When Eu3GeO (Imma) is calculated with r2SCAN meta-GGA, the ΔH_f is -1.6 eV/atom.

We ran r2SCAN meta-GGA on face-centered cubic Pd (no spin) and found that its ΔH_f is 0.0 eV/atom.

We ran r2SCAN meta-GGA on tetragonal Al3 Cu1 P2 Se2 (P4̄m2) and found that its ΔH_f is -0.7 eV/atom.

We ran r2SCAN+rVV10 on rhombohedral cesium platinum sulfide CsPt₂S₃ (R3̄m) and found that its ΔH_f is -0.8 eV/atom.

We ran HSE06 hybrid DFT on tetragonal copper indium aluminum sulfide Cu₂InAlS₄ (I4̄) and found that its ΔH_f is -0.8 eV/atom.

We ran r2SCAN+U on Fe₂O(BO₃) warwickite (P2₁/c) and found that its ΔH_f is -2.0 eV/atom.

We ran r2SCAN meta-GGA on rhombohedral thallium chromium sulfide TlCrS₂ (R3m) and found that its ΔH_f is -0.8 eV/atom.

When wadeite (K₂ZrSi₃O₉) is calculated with r2SCAN+rVV10, the ΔH_f is -3.1 eV/atom. Measurements on it find a formation enthalpy of -4569.9 kJ/mol (wadeite, 298 K, drop-solution calorimetry).

When MnCu4Sn (F-43m) is calculated with r2SCAN meta-GGA, the ΔH_f is 0.0 eV/atom.

We ran r2SCAN+rVV10 on SrIn2O4 (Fd-3m) and found that its ΔH_f is -2.2 eV/atom.

When monoclinic As2 S1 Se2 (C2/m) is calculated with rev-vdW-DF2, the ΔH_f is -0.1 eV/atom.

When Y2Te5O13 (P-1) is calculated with r2SCAN+U, the ΔH_f is -2.0 eV/atom.

When orthorhombic As1 O5 P1 (P2₁2₁2₁) is calculated with r2SCAN meta-GGA, the ΔH_f is -1.7 eV/atom.

When AgCuZnGeTe4 (I-4) is calculated with r2SCAN meta-GGA, the ΔH_f is -0.2 eV/atom.

When orthorhombic Ni₃(AsO₄)₂ is calculated with r2SCAN+U, the ΔH_f is -1.4 eV/atom. In experiments on Ni3(AsO4)2 (phase not stated), the formation enthalpy is -1849.3 kJ/mol (298.15 K).

When triclinic copper zinc tungsten oxide CuZnW₂O₈ (P1) is calculated with r2SCAN+U, the ΔH_f is -1.9 eV/atom.

We ran r2SCAN meta-GGA on tetragonal lanthanum tin oxide La₂SnO₂ (I4/mmm) and found that its ΔH_f is -2.7 eV/atom.

We ran r2SCAN meta-GGA on nickelskutterudite (NiAs₃) (Im3̄) and found that its ΔH_f is -0.2 eV/atom.

We ran r2SCAN meta-GGA on cubic palladium silicide Pd₃Si (Pm3̄m) and found that its ΔH_f is -0.4 eV/atom. As measured, Pd3Si (Pnma) has a formation enthalpy of -252.3 kJ/mol.

When orthorhombic F1 H1 Mg1 O1 (Pnma) is calculated with r2SCAN meta-GGA, the ΔH_f is -2.6 eV/atom.

When cubic intermetallic Y₃RuIn (Pm3̄m) is calculated with r2SCAN meta-GGA, the ΔH_f is -0.2 eV/atom.

We ran HSE06 hybrid DFT on monoclinic palladium arsenide PdAs₂ (C2/c) and found that its ΔH_f is -0.4 eV/atom.

We ran r2SCAN meta-GGA on monoclinic intermetallic PtIn (C2/m) and found that its ΔH_f is -0.6 eV/atom.

We ran r2SCAN+rVV10 on CaInP (P4/nmm) and found that its ΔH_f is -0.9 eV/atom.